## greenockite (CdS)
DFT (LDA) results
mean electron mass: 0.11 electron masses
expt.: electron mass 0.21 m_e (wurtzite, 300 K)

## TiO2-II (Pbcn)
GFN1-xTB (tight binding) results
remark: doubtful
mean electron mass: 4.18 electron masses
expt.: TiO2 (anatase, I41/amd): electron mass 1 m_e (smallest effective mass, slightly oxygen-deficient)

## TiSO5 (Pnma, No. 62)
r2SCAN+D3(BJ) results
remark: doubtful
mean electron mass: 1.16 electron masses

## Cd3PbS3Se (P3m1)
DFT-PBE results
mean electron mass: 0.26 electron masses

## high tridymite (SiO2)
PBE+D4 results
mean electron mass: 0.57 electron masses
expt.: SiO2 (amorphous): electron mass 0.5 m_e (film, tunnelling effective mass, thermally grown thin oxide, Fowler-Nordheim tunnelling)

## W3MoSe8 (Imm2, No. 44), -1% biaxial strain in the (001) plane
GFN1-xTB (tight binding) results
remark: doubtful
mean electron mass: 0.65 electron masses

## AsAlO3 (R3m, No. 160), at 4.5 GPa
PBEsol+D3(BJ) results
mean electron mass: 0.63 electron masses

## Al3B5N8 (Imm2, No. 44)
optB88-vdW results
mean electron mass: 0.60 electron masses

## Ba3ZrTi2O9 (Amm2, No. 38), +3% biaxial strain in the (100) plane, other dimensions held
DFT-PBE results
mean electron mass: 0.98 electron masses

## TiWO5 (I4mm, No. 107)
revPBE results
remark: doubtful
mean electron mass: 0.38 electron masses

## Li2TaNbO6 (R3, No. 146), -1.2% biaxial strain in the (0001) plane
DFT-PBE results
remark: doubtful
mean electron mass: 2.46 electron masses

## NbReS4, sheet, +2.4% biaxial strain in its plane
DFT-PBE results
mean electron mass: 1.30 electron masses